DFT results

At the HSE06 on r2SCAN geometries level, an O atom (bonded to 1 In, 1 Ga and 1 Zn; 2.77 Å from the defect) at an O vacancy holding one H (charge +1; as H on metal; the missing O was bonded to 1 In, 1 Ga and 2 Zn; nearest metals Ga at 1.9 Å, Zn at 2.0 Å, In at 2.1 Å, Zn at 2.6 Å and Ga at 3.5 Å) in non-crystalline InGaZnO4 formed by cooling at 270 kelvin per picosecond (remark: such values missed their lab check; a learned potential made the glass; the sign means little, as η is near 1) shows a ¹⁷O NMR quadrupolar coupling parameter C_Q of 4.81 MHz.